First-principles data

formula & symmetry & functional & principal EFG component V_zz at the Ca site [×10²¹ V/m²] & electric field gradient asymmetry η at the calcium nucleus & abs(C_Q) for Ca [MHz] & highest ν_NQR(Ca) [MHz] & principal EFG component V_zz at the Tc site [×10²¹ V/m²] & electric field gradient asymmetry η at the technetium nucleus \\
\hline
TcCa₂K₃O₆ & C2/m & r²SCAN & 3.41 & 0.07 & 3.37 & 0.722 & -10.3 & 0.20 \\